Computed values

We ran SevenNet-0 (machine-learned potential) on rhombohedral ScInSe2 (scandium indium selenide) (space group #160) and found that its G_Hill is 14.81 GPa, its Hill-averaged Young's modulus is 39.19 GPa, its C11 is 56.55 GPa, its C12 is 21.90 GPa, its C13 is 26.52 GPa and its C33 is 72.01 GPa. We ran PBEsol on the (100) surface of Nb5Fe (space group Cmmm) (4.5 Å film) and found that its surface formation energy is 2.33 J/m². We ran r²SCAN+rVV10 on the (001) facet of monoclinic MnPd10 intermetallic (space group #12) (thickness t = 11.8 Å) and found that its calculated band gap E_g is 0.00 eV. We ran LDA on the (11-20) surface of Ba2Rh (space group P-3m1) (11.1 Å film) and found that its near-Fermi-level density of states (DOS, window half-width ≈ 0.2 eV) is 0.740 states/eV per atom. We ran HISS on the Hf_Sc defect in tetragonal ScZrTe (scandium zirconium telluride) (space group #129) (site fraction 1/8) and found that its near-Fermi-level density of states (DOS, window half-width ≈ 0.4 eV) is 0.487 states/eV per atom. When ZrIBr2 (space group Ama2) is calculated with LDA, the near-Fermi-level density of states (DOS, window half-width ≈ 0.4 eV) is 0.563 states/eV per atom. When hexagonal Ru7Ir3 intermetallic (space group #187) is calculated with PBEsol, the C33 is 714.7 GPa, the C44 is 158.7 GPa and the Poisson's ratio ν_H in the Hill approximation is 0.268. We ran r²SCAN on the Ni_Co defect (site 2 of 2) in rhombohedral Fe3Co4 intermetallic (space group #166) (site fraction 1/16) and found that its near-Fermi-level density of states (DOS, window half-width ≈ 0.4 eV) is 0.501 states/eV per atom, its degree of spin polarisation around E_F is -51.73 %, its net spin magnetic moment per cell is 63.2 μB and its largest atomic spin magnetic moment is 3.062 μB. When the (110) facet of monoclinic NbWGe4 (niobium tungsten germanide) (space group #12) (thickness t = 12.4 Å) is calculated with PBEsol, the surface formation energy is 1.88 J/m². When the Bi_Se defect (site 2 of 3) in monoclinic Ta2PdSe6 (tantalum palladium selenide) (space group #12) (site fraction 1/18) is calculated with rVV10, the ΔE_sub is 1.80 eV. We ran HSE06 on monoclinic In1 La1 Se1 Te2 Zn1 (space group #6) and found that its m_e* is 0.28 mₑ. We ran PBEsol on a neutral O vacancy (site 1 of 3) in K2SrTa2O7 (space group I4/mmm) (24-atom cell) (remark: doubtful: the moment doesn't fit the electron count, so bands are partly filled on this k-mesh) and found that its net spin magnetic moment per cell is 1.125 μB and its largest atomic spin magnetic moment is 0.118 μB.